{"formula": "ordered YSc2.5Al0.5N4", "sg": "C2/m", "case": "C_N center (next to 4 Sc and 2 Y), substituted fraction x = 1/16", "xc": "revPBE0", "calculated max. energy gap near EF [eV]": 1.604, "calculated E_gap (HOMO-LUMO) [eV]": 1.604, "total spin moment per cell [μ_B]": 1, "maximum site-projected spin moment [μ_B]": 0.590}
{"formula": "LaNi3Si2", "sg": "P63/mmc", "xc": "SevenNet-l3i5 (machine-learned potential)", "lowest Γ-point phonon frequency excluding acoustic modes (imaginary reported as negative) [1/cm]": 45.97}
{"formula": "Ir3Rh", "sg": "Pm-3m", "xc": "MS1", "DOS near EF (about ±0.2 eV) [states/eV per atom]": 0.974}
{"formula": "La2Pd6Zn(10-11) slab", "sg": "P-3m1", "case": "film 7.6 angstroms in thickness", "xc": "hybrid DFT (HSE06)", "DOS near EF (about ±0.2 eV) [states/eV per atom]": 0.249}
{"formula": "Ni12Ti", "sg": "I4/mmm", "case": "Co_Ni center (12-fold site), substituted fraction x = 1/24", "xc": "DFT (PBEsol)", "DOS near EF (about ±0.4 eV) [states/eV per atom]": 1.544, "spin polarization near EF [%]": -41.39, "total spin moment per cell [μ_B]": 10.54, "maximum site-projected spin moment [μ_B]": 1.645}
{"formula": "AlFe2Si(110) slab", "sg": "P4/mmm", "case": "film 3.9 angstroms in thickness", "xc": "MGGAC", "net spin moment [μ_B/atom]": 1.2}
{"formula": "D024 Pd3Ti", "sg": "P63/mmc", "case": "Fe_Ti center (site 2 of 2), substituted fraction x = 1/12", "xc": "SevenNet-0 (machine-learned potential)", "energy of substitution [eV]": 2.0}
{"formula": "B3Ba4N6Sr", "sg": "Im-3m", "xc": "DFT (LDA)", "DOS near EF (about ±0.4 eV) [states/eV per atom]": 0.449}
{"formula": "Pb4S5Sn(110) slab", "sg": "C2/m", "case": "film 7.8 angstroms in thickness", "xc": "WC", "remark": "doubtful: it includes the strain energy of another functional's geometry", "surface energy per unit area [J m-2]": 0.6}
{"formula": "wurtzite-derived zinc silicon nitride", "case": "In_Si center, substituted fraction x = 1/8", "xc": "hybrid DFT (HSE06)", "remark": "doubtful: the cell isn't fully relaxed", "calculated max. energy gap near EF [eV]": 3.293, "calculated E_gap (HOMO-LUMO) [eV]": 0.478, "total spin moment per cell [μ_B]": 1, "maximum site-projected spin moment [μ_B]": 0.347}
{"formula": "Fe3Si (triiron silicide)", "sg": "P63/mmc", "case": "(0001) surface plane, film 8.1 angstroms in thickness", "xc": "PBEsol+DMFT", "highest long-lived on-site d-electron moment in the paramagnetic (PM) phase [μ_B]": 1.513, "largest instantaneous d-shell moment m_inst [μ_B]": 2.205, "quasiparticle mass renormalization": 3.128}
{"formula": "Ga4PAs2Sb", "sg": "P-42m", "xc": "hybrid DFT (HSE06)", "calculated max. energy gap near EF [eV]": 0.895, "calculated E_gap (HOMO-LUMO) [eV]": 0.895}
{"formula": "IrYZn", "sg": "Cmcm", "case": "neutral Y_Zn center, 36 atoms per supercell, pure elements as reference", "xc": "DFT (r2SCAN)", "formation energy [eV]": 0.5}
{"formula": "As2Ga5InP4", "sg": "C222", "case": "Se_As center, substituted fraction x = 1/4", "xc": "hybrid DFT (HSE06)", "calculated max. energy gap near EF [eV]": 1.621, "calculated E_gap (HOMO-LUMO) [eV]": 0.000}
{"formula": "wurtsalt N2ZnZr", "xc": "hybrid DFT (HSE06)", "calculated energy band gap [eV]": 3.3}
{"formula": "BaAl2S4 (barium thioaluminate)", "case": "slab cut parallel to the (100) plane, ca. 8 Å thick, in the ordered crystal's own setting, outermost S sites occupied by Se", "xc": "optB88-vdW", "calculated energy band gap [eV]": 3.1}
{"formula": "Ca2LaIr", "sg": "Pnma", "case": "(100) surface, 7.5 Å film", "xc": "hybrid DFT (HSE06)", "DOS near EF (about ±0.2 eV) [states/eV per atom]": 0.688}
{"formula": "Pb5HgTe6", "sg": "C2/m", "case": "(010) surface, 6.8 Å film", "xc": "DFT (PBEsol)", "calculated energy band gap [eV]": 0.0}
{"formula": "La3NiSn", "sg": "P63/mmc", "case": "(10-10) surface, 6.4 Å film", "xc": "hybrid DFT (HSE06)", "electron work function [eV]": 3.1}
{"formula": "ScPd2Pb", "sg": "Fm-3m", "case": "(110) surface, 9.3 Å film", "xc": "hybrid DFT (HSE06)", "remark": "doubtful: it includes the strain energy of another functional's geometry", "surface energy per unit area [J m-2]": 1.1}
{"formula": "BaCoO8V2(11-20) slab", "sg": "P-3", "case": "film 7.7 angstroms in thickness", "xc": "hybrid DFT (HSE06)", "EA [eV]": 5.5}
{"formula": "Fe5Si3", "sg": "P63/mcm", "case": "Ir_Si center, substituted fraction x = 1/12", "xc": "DFT (r2SCAN)", "remark": "doubtful: the cells may differ in a second way, such as a distortion that only some of them made, so their differences needn't come from the stated change", "energy of substitution [eV]": 1.2}
{"formula": "Sr2HgP2", "sg": "Cmc21", "case": "neutral Sr vacancy (9-fold site), 30-atom cell, from the pure elements", "xc": "PET-MAD-S 1.6+D3(BJ) (machine-learned potential)", "formation energy [eV]": 4.2}
{"formula": "BiSb3SeTe5", "sg": "Pm", "xc": "r2SCAN+D3(BJ)", "calculated energy band gap [eV]": 0.3}